{"formula": "BaPb4SnS6", "sg": "C2/m", "xc": "DFT (PBEsol)", "remark": "doubtful", "⟨ε_∞⟩": 14.42, "zero-frequency electronic refractive index (directional average)": 3.797}
{"formula": "hexagonal La2O3", "sg": "P-3m1", "case": "-3% uniaxial strain along [11-20]", "xc": "r2SCAN+D3(BJ)-ATM", "⟨ε_∞⟩": 4.437, "zero-frequency electronic refractive index (directional average)": 2.107, "experiment": "unstrained La2O3 (P-3m1): electronic permittivity 4 (from refractive index squared), refractive index 2.03 (at 589 nm)"}
{"formula": "MgAg2GeS4", "sg": "I-4", "xc": "DFT (r2SCAN)", "⟨ε_∞⟩": 5.714, "zero-frequency electronic refractive index (directional average)": 2.390}
{"formula": "Sr2HfS4", "sg": "Pbam", "case": "-0.5% uniaxial strain along [010]", "xc": "r2SCAN+D3(BJ)", "⟨ε_∞⟩": 5.396, "zero-frequency electronic refractive index (directional average)": 2.323}
{"formula": "In3PAs2", "sg": "Cmc21", "xc": "AK13", "remark": "doubtful", "⟨ε_∞⟩": 9.447, "zero-frequency electronic refractive index (directional average)": 3.074}
{"formula": "BaSrPI", "sg": "R3m", "xc": "DFT (PBEsol)", "⟨ε_∞⟩": 6.077, "zero-frequency electronic refractive index (directional average)": 2.465}
{"formula": "calcium trisulfide (CaS3)", "sg": "Aea2", "case": "-1.5% biaxial strain in the (001) plane", "xc": "DFT (r2SCAN)", "remark": "doubtful", "⟨ε_∞⟩": 5.578, "zero-frequency electronic refractive index (directional average)": 2.362}
{"formula": "Sb2Te5", "sg": "Fdd2", "xc": "DFT (PBEsol)", "remark": "doubtful", "⟨ε_∞⟩": 20.41, "zero-frequency electronic refractive index (directional average)": 4.518}